Computed values

We ran r2SCAN meta-GGA on Ge3Si5 (Amm2) and found that its lowest optical phonon at the zone centre (negative if imaginary) is 84.33 cm⁻¹.
When IrCoNi2Si4 (Pm) (+3% biaxial strain in the (001) plane) is calculated with DFT (PBE), the density of states within about 0.2 eV of the Fermi level is 0.402 states/eV per atom, the energy relative to the unstrained cell is 21.09 meV/atom and the mean in-plane stress, positive in tension is 8.219 GPa.
We ran SevenNet-0 (machine-learned potential) on NbTiSr<sub>2</sub>O<sub>6</sub> (P4/mmm) ((001) in-plane biaxial strain of +1.5%, no out-of-plane cell relaxation) and found that its energy relative to the unstrained cell is 6.741 meV/atom and its mean in-plane stress, positive in tension is 5.315 GPa.
When BiSbS<sub>3</sub> (R3m) is calculated with r2SCAN+D3(BJ), the elastic constant C33 is 37.78 GPa, the elastic constant C44 is 17.42 GPa and the Poisson's ratio (Hill average) is 0.248.
When V<sub>3</sub>WO<sub>8</sub> (C2/m) is calculated with r2SCAN meta-GGA, the density of states within about 0.4 eV of the Fermi level is 0.364 states/eV per atom, the spin polarisation near the Fermi level is 97.60 % and the largest spin moment on one atom is 1.623 μB.
When EuCd2PSb (P3m1) is calculated with DFT (PBEsol), the formation energy is -0.53 eV per atom.
We ran DFT (PBEsol) on Chevrel-phase Mo<sub>6</sub>LiSe<sub>8</sub> and found that its lattice constant a is 9.508 Å, its lattice constant c is 11.31 Å, its density is 6.833 g/cm³, its mean distance to the nearest neighbour is 2.523 Å, its shortest distance from Se to its first shell of neighbours is 2.512 Å and its longest distance from Se to its first shell of neighbours is 2.635 Å.
We ran HSE06@PBE on BaSrHfZrO6 (P2/m) (at 4 GPa) and found that its calculated band gap is 5.22 eV.
When NaAgO (P4/mmm) is calculated with DFT (PBE), the density is 4.998 g/cm³, the mean distance to the nearest neighbour is 2.186 Å, the lattice constant a is 3.438 Å, the lattice constant c is 4.128 Å and the mean distance from the Ag site to its 2 nearest neighbours is 2.064 Å.
When Ba3Ti2ZrO9 (Cmmm) is calculated with RPBE, the formation energy is -3.12 eV per atom.
When Ga<sub>4</sub>AsPSb<sub>2</sub> (Pm) (lattice parameters set to In<sub>4</sub>AsPSb<sub>2</sub> values) is calculated with DFT (PBE), the mean distance to the nearest neighbour is 2.653 Å and the mean distance from the Ga site to its 4 nearest neighbours is 2.754 Å.
We ran DFT (PBEsol) on Cd<sub>3</sub>Mg<sub>5</sub>S<sub>8</sub> (P222) (+0.5% axial strain in the [100] direction) and found that its energy relative to the unstrained cell is 0.042 meV/atom and its uniaxial stress, positive in tension is 0.140 GPa.